Calculated properties

crystal	method	remark	result	experiment
Si/Ge heterojunction, (001) orientation, at the in-plane lattice constant of Si0.59Ge0.41	HSE06 + SOC	-	electron barrier from the first layer into the second 0.647 eV; hole barrier from the first layer into the second -0.836 eV; computed first layer's gap 0.854 eV; computed second layer's gap 0.664 eV	the interface of Ge with Si: conduction band offset 0.16 eV (in size, average, amorphous or crystalline overlayers on (111), photoemission); the interface of Si with Ge: valence band offset 0.4 eV (in size, (111) face, Si deposited on cleaved Ge(111), photoemission)
InxGa1−xAs (x = 0.6875)/AlAs1−xSbx (x = 0.625) heterojunction, (001) orientation, at the in-plane lattice constant of In0.625Al0.375As	HSE06 + SOC	-	electron barrier from the first layer into the second 1.09 eV; hole barrier from the first layer into the second -0.0723 eV; computed first layer's gap 0.464 eV; computed second layer's gap 1.48 eV	-
Si0.5Ge0.5/Si on Si0.75Ge0.25(001)	HSE06 + SOC	-	electron barrier from the first layer into the second -0.338 eV; hole barrier from the first layer into the second 0.397 eV; computed first layer's gap 0.902 eV; computed second layer's gap 0.961 eV	the interface of Si with Si0.5Ge0.5: conduction band offset 185 meV (Si0.5Ge0.5's edge is the higher, film, 298 K, strain-symmetrized superlattice, I-V transport), valence band offset 360 meV (Si0.5Ge0.5's edge is the higher, film, strained, on unstrained Si (y = 0), error 60 meV, in situ x-ray photoemission)
GaAs1−xSbx (x = 0.6875)/Al0.875Ga0.125As0.75Sb0.25 heterojunction, (001) orientation, at the in-plane lattice constant of In0.25Ga0.75As	HSE06 + SOC	-	electron barrier from the first layer into the second -0.00150 eV; hole barrier from the first layer into the second 0.885 eV; computed first layer's gap 0.727 eV; computed second layer's gap 1.61 eV	-
Si1−xGex (x = 0.1875)/Si1−xGex (x = 0.75) heterojunction, (001) orientation, at the in-plane lattice constant of Si0.75Ge0.25	HSE06 + SOC	-	electron barrier from the first layer into the second 0.283 eV; hole barrier from the first layer into the second -0.563 eV; computed first layer's gap 1.01 eV; computed second layer's gap 0.728 eV	-
GaAs1−xSbx (x = 0.75)/AlAs heterojunction, (110) orientation, at the in-plane lattice constant of In0.9375Al0.0625P	HSE06 + SOC	-	electron barrier from the first layer into the second 0.00134 eV; hole barrier from the first layer into the second 1.14 eV; computed first layer's gap 0.690 eV; computed second layer's gap 1.83 eV	-
In0.5Al0.0625Ga0.4375As/Al0.3125Ga0.6875As0.9375Sb0.0625 heterojunction, (001) orientation, at the in-plane lattice constant of InP	HSE06 + SOC	-	electron barrier from the first layer into the second 0.405 eV; hole barrier from the first layer into the second -0.104 eV; computed first layer's gap 0.742 eV; computed second layer's gap 1.04 eV	-
CdTe/CdxMg1−xTe (x = 0.9375) heterojunction, (001) orientation, at the in-plane lattice constant of CdTe	HSE06 + SOC	-	electron barrier from the first layer into the second 0.0570 eV; hole barrier from the first layer into the second 0.0357 eV; computed first layer's gap 1.27 eV; computed second layer's gap 1.36 eV	-
In0.625Ga0.375As0.875P0.125/In0.5Al0.5As on InP(001)	HSE06 + SOC	-	electron barrier from the first layer into the second 0.531 eV; hole barrier from the first layer into the second 0.239 eV; computed first layer's gap 0.659 eV; computed second layer's gap 1.43 eV	-
InxGa1−xAs (x = 0.4375)/In0.25Ga0.75As0.5Sb0.5 heterojunction, (001) orientation, at the in-plane lattice constant of In0.5Al0.5As	HSE06 + SOC	-	electron barrier from the first layer into the second 0.344 eV; hole barrier from the first layer into the second -0.457 eV; computed first layer's gap 0.645 eV; computed second layer's gap 0.531 eV	-
AlxGa1−xN (x = 0.1875)/In0.125Al0.75Ga0.125N heterojunction, (0001) orientation, at the in-plane lattice constant of Al0.1875Ga0.8125N	HSE06 + SOC	-	electron barrier from the first layer into the second 0.278 eV; computed first layer's gap 3.60 eV; computed second layer's gap 4.10 eV	-
SrZrO3/AgNbO3 heterojunction, (001) orientation, at the in-plane lattice constant of PrScO3	a dielectric-dependent hybrid + SOC	this method failed a lab check: barrier for electrons	electron barrier from the first layer into the second -2.31 eV	-